Simulation summary

| Crystal | System | Theory | Remark | Bader charge of C (ground state) [e] | Bader charge of C (with the core hole, counting its charge) [e] | Adsorbate's gain of Bader electrons with the core hole (which overstates the charge transfer) |
|---|---|---|---|---|---|---|
| dried a-SiO2 with strained, exposed Si atoms and 1.4 free OH groups per nm² | C atom (bonded to 3 H and S) of intact adsorbed MeSO3H, coverage 0.69 per nm² | r2SCAN on r2SCAN+rVV10 geometries | one small patch, and a learned potential made the glass; the surface is metastable, as it has a lower form; at best metastable, as a reacted form is lower | -0.21 | -1.22 | 0.09 |